Simulation summary

* bare, unpassivated (10-10) GaN, surface Ga atom (bonded to 3 N, and to N of the adsorbate; level with the adsorbate-free surface's top heavy atom) beside intact adsorbed NH3, coverage 1.01 per nm²: HSE06 ΔSCF on r2SCAN+rVV10 geometries (remark: its lab check passed, but had no case like this) ΔEB(Ga 2p3/2) relative to the substrate line 0.40 eV
* hydroxylated β-Ga2O3(010) (5.8 terminal OH/nm², 5.8 bridging OH/nm²), surface Ga atom (bonded to 4 O, and to N of the adsorbate; 1.9 Å below the adsorbate-free surface's top heavy atom) beside the adsorbed product of the step OH* + NH3 → NH2* + H2O, coverage 0.73 per nm²: r2SCAN ΔSCF on r2SCAN+rVV10 geometries (remark: its lab check passed, but had no case like this; the product may have lower forms) ΔEB(Ga 2p3/2) relative to the substrate line 0.03 eV, Ga 2p3/2 core-level shift excluding final-state screening, relative to the same line of the substrate -0.03 eV, final-state contribution to the Ga 2p3/2 core-level shift relative to the substrate peak 0.06 eV